DFT results

| crystal | method | remark | 0 K thermochemical threshold energy [eV] |
|---|---|---|---|
| gas-phase dissociative ionization e⁻ + SbCl2(OMe) → SbCl2 + OCH3⁺ (rearranged) + 2 e⁻ | CCSD(T)//ωB97X-D3(BJ) | not checked against measurements | 10.37 |